{"compound": "Na2Ba4C12H7", "space_group": "P-6m2", "method": "r2SCAN+rVV10", "magnetic moment per atom [Bohr magnetons per atom]": 0.00}
{"compound": "ZnHg3Se4", "space_group": "I-42m", "method": "hybrid DFT (HSE06)", "mean atomic volume [Å^3/atom]": 27.7}
{"compound": "SnTa2ZrC2", "space_group": "P-3m1", "method": "DFT (r2SCAN)", "theoretical density [g/cc]": 10.99, "energy relative to the most stable decomposition products [meV atom⁻¹]": 64, "E_coh [eV per atom]": 7.33, "D(E_F) [per eV per atom]": 0.23}
{"compound": "Hf8Li15N16", "space_group": "P3m1", "method": "DFT (r2SCAN)", "theoretical density [g/cc]": 7.40, "energy relative to the most stable decomposition products [meV atom⁻¹]": 35, "E_coh [eV per atom]": 5.21, "D(E_F) [per eV per atom]": 0.20}
{"compound": "IrZn", "space_group": "P-6m2", "method": "DFT (r2SCAN)", "theoretical density [g/cc]": 15.45, "energy relative to the most stable decomposition products [meV atom⁻¹]": 20, "E_coh [eV per atom]": 4.49, "D(E_F) [per eV per atom]": 0.37}
{"compound": "Ti2NdLiO6", "space_group": "Pmc21", "method": "DFT (r2SCAN)", "mean atomic volume [Å^3/atom]": 11.2}
{"compound": "Sc4CsSiO2Te2(001) surface", "space_group": "P4/mmm", "method": "DFT (r2SCAN)", "surface energy σ [J/m2]": 0.26}
{"compound": "Ca3C3Se", "space_group": "P-6m2", "method": "B3LYP", "magnetic moment per atom [Bohr magnetons per atom]": 0.00}
{"compound": "Os3As2S4", "space_group": "P21/c", "method": "DFT (r2SCAN)", "shear modulus G [GPa]": 121, "E-modulus [GPa]": 294}
{"compound": "Th3HfO8", "space_group": "Pm-3m", "method": "DFT (r2SCAN)", "formation energy per atom [eV per atom]": -4.00}
{"compound": "InRh2P2", "space_group": "I4/mmm", "method": "r2SCAN+rVV10", "theoretical density [g/cc]": 6.63, "energy relative to the most stable decomposition products [meV atom⁻¹]": 248, "E_coh [eV per atom]": 4.72, "D(E_F) [per eV per atom]": 0.27}
{"compound": "SnPtNb", "space_group": "F-43m", "method": "DFT (r2SCAN)", "magnetic moment per atom [Bohr magnetons per atom]": 0.33}